Ru(0001) with one fcc-bound H atom per top-layer Ru atom, surface Ru atom (bonded to 3 H and 9 Ru, and to Co of the adsorbate; level with the adsorbate-free surface's top heavy atom) beside reacted Co(CO)3(NO) (turned into C3HCoNO4 (with H from the slab, on H and Ru)), areal coverage of 0.99 per square nanometer by RPBE ΔSCF on r2SCAN+rVV10 geometries (remark: its lab check passed, but had no case like this; other products may be lower) → binding energy of the Ru 3d5/2 photoemission line (zero at the Fermi level, calibrated using one measured line) 279.74 eV, ΔE_B(Ru 3d5/2) relative to the substrate line -0.26 eV
amorphous ternary oxide containing indium and gallium in a mole ratio of 3 to 1, Ga atom (bonded to 4 O; 3.70 Å from the defect) at interstitial H (charge -1; as a hydroxyl; nearest metals In at 2.6 Å, In at 2.8 Å, In at 2.8 Å, In at 2.9 Å and Ga at 3.0 Å) by LAK on r2SCAN geometries (remark: such values missed their lab check; a learned potential made the glass; the structure isn't a minimum in HSE06; it may ionize in a larger cell; metals trap two of the electrons, and in HSE06 such forms are almost never as stable as charge +1; includes a lasting rearrangement of the glass) → gallium-71 quadrupolar coupling C_Q 14.0 MHz
hexagonal tantalum nitride (No. 187), C at a vacancy trap on the Ta sublattice by RPBE on rescaled r2SCAN geometries (remark: not checked against measurements) → log10 of the vacancy-to-host-atom ratio at which half of the carbon is trapped at 100 °C -35.4, log10 of the vacancy-to-host-atom ratio at which half of the carbon is trapped at 400 °C -19.6, log10 of the vacancy-to-host-atom ratio at which half of the carbon is trapped at 800 °C -12.3
InAs (F-43m), in tension along [111], other stresses relaxed by HSE06 on r2SCAN geometries (remark: the same calculation in r2SCAN missed its lab check) → theoretical tensile strength (estimated at the strain of the r2SCAN stress peak) 10.4 GPa
aqueous cleavage of the Si-N bond of Si(OH)3-N(SiH3)2 (a cluster model of silicon nitride) by water (helped by NH4⁺), 1 M etchant, 3 more waters treated explicitly, associative channel by r2SCAN-D4/SMD//B3LYP-D4 (remark: this method missed its lab check; ωB97M-V's Si-N barriers are far below those from measured etch rates) → free energy of activation ΔG_act (25 °C, max. rise from reactants or any prior minimum) 87.3 kJ/mol, log10 of the per-bond transition state theory rate in s⁻¹ at 25 °C in 1 M etchant -2.5
a-InGaZnO4 at a low density of 4.75 g/cm³, Zn atom (bonded to 4 O at 1.88 to 2.08 Å), defect-free, melt-quenched sample 7 by r2SCAN meta-GGA (remark: such values missed their lab check; a learned potential made the glass) → ⁶⁷Zn quadrupole coupling constant (C_Q) -25.3 MHz, quadrupole asymmetry parameter η 0.26
Si(001) surface with a 2×1 surface unit cell and Cl termination, reaction H2(g) + Cl* → H* + HCl(g) (exchange with a surface group; the two bonds swap partners) at a surface Ge atom next to Si, periodic surface cell, 2.36 nm² by HSE06-D3(BJ)//r2SCAN+rVV10 with a CCSD(T) cluster correction (remark: not checked against measurements) → binding energy before reaction (negative if bound) -0.04 eV
[Pd(OH)2(H2O)2] dissolved in water, square-planar coordination, spin singlet by ωB97M-V/SMD//B3LYP-D4 with no outer waters → orbital energy of the HOMO -9.248 eV, ε_LUMO (orbital may be diffuse) 0.516 eV, ΔG_solv (implicit solvent) -138.9 kJ/mol, total dipole μ_tot 7.58 D
α-cristobalite SiO2(101) with single silanols (one OH per surface Si) at 4.9 per nm², reaction O-SiMe2(NMe2)* + H → O-SiMe(NMe2)(CH2)* + H2 (hydrogen abstraction by a radical; following O-H* + SiMe2(NMe2)2 → O-SiMe2(NMe2)* + HNMe2; the grafted Si is bonded to one O of the surface), periodic surface cell, 1.63 nm² by r2SCAN+rVV10 (remark: not checked against measurements) → binding energy before reaction (negative if bound) -0.10 eV, ΔE_rxn from the separated reactants to the separated products -0.15 eV, reaction energy from separated reactants to adsorbed products, before desorption -0.22 eV, E_des of the gaseous product 0.07 eV
the gas-phase reaction GeCl4 + HF → GeFCl3 + HCl by transition-state theory on ωB97M(2)//PBE0-D3(BJ) (remark: not checked against measurements; the barrier from the reactants' complex may be much higher) → log10 of the pseudo-first-order rate coefficient (s⁻¹) at 200 °C under 100 Pa of the co-reactant -10.0, log10 of the pseudo-first-order rate coefficient (s⁻¹) at 300 °C under 100 Pa of the co-reactant -7.7, log10 of the pseudo-first-order rate coefficient (s⁻¹) at 400 °C under 100 Pa of the co-reactant -6.0
Mo(OH)* → MoO* + H* on the Mo/N-terminated β-Mo2N(001) surface by optB88-vdW//rev-vdW-DF2 (remark: the same calculation in rev-vdW-DF2 missed its lab check) → forward barrier E_a,fwd, referenced to the adsorbed reactant 1.13 eV
bulk solid AlF3 (R-3c), etch reaction AlF3(s) + TMEDA(g) → AlF3(TMEDA)(g) (TMEDA = tetramethylethylenediamine) by HSE06-D3(BJ)//r2SCAN+rVV10 (remark: only r2SCAN+rVV10 has a lab check's verdict) → ΔE_rxn per atom removed (overall reaction) 1.02 eV
the reaction CCC* → C2* + C* on Co/Si-terminated CoSi(100) by optB88-vdW//rev-vdW-DF2 (remark: not checked against measurements; the surface itself rearranges) → reaction energy with each species adsorbed separately 0.63 eV
amorphous HfO2 with 6.7 OH/nm², reaction O-[C6H15Si]* + HfCp(NMe2)3 → O-Hf(C5H5)(NMe2)2* + [C6H15Si]NMe2 (HfCp(NMe2)3 = (cyclopentadienyl)tris(dimethylamido)hafnium) at a full inhibitor layer of butyl(dimethylamino)dimethylsilane (bound by SiMe2(nBu)(NMe2) + H* → SiC6H15* + C2H7N; 2.5 per nm²), 1.19 nm² supercell, gas pressure 10 Pa by transition-state theory on HSE06-D3(BJ)//r2SCAN+rVV10 (remark: not checked against measurements; from a constrained structure, not a true saddle; one patch of a glass that a learned potential made; with estimated vibrations) → E_a(from adsorbed state, 250 °C) in the Arrhenius rate law 4.50 eV, base-10 logarithm of the unimolecular rate constant from the adsorbed state in s⁻¹ at 250 °C -35.2, log10 of the probability of reaction per gas-surface collision at 250 °C -47.5
amorphous InGaZnO_x (In/Ga/Zn molar ratio 3/1/2), O atom (bonded to 2 In and 1 Zn; 3.33 Å from the defect) at an O vacancy (charge +2; the missing O was bonded to 1 In, 2 Ga and 1 Zn; nearest metals Zn at 2.0 Å, In at 2.1 Å, Ga at 2.2 Å, Ga at 2.3 Å and In at 3.7 Å) by LAK on r2SCAN geometries (remark: such values missed their lab check; a learned potential made the glass; includes a lasting rearrangement of the glass) → ¹⁷O quadrupolar coupling constant C_Q 5.23 MHz
4H-silicon carbide, substitutional gold on the carbon site, 4H structure, h site of the C sublattice, defect charge +1, scattering by free carriers omitted, mean over directions by PBEsol (partly with r2SCAN force constants) + T-matrix and Boltzmann transport (remark: the same calculation in r2SCAN missed its lab check on dopants that give free carriers; the defect's scattering is probably a little low; rough, as it's largely extrapolated to long waves; from a small supercell, whose images affect the defect strongly) → k_L (300 K, defect conc. 1e21 cm⁻³) 17.6 W/(m·K)